Simulation summary

Compound  Space group  Method  Net magnetic moment [μB/atom]
triclinic Pt₆Cu₅  P1, No. 1  r2SCAN meta-GGA  0.00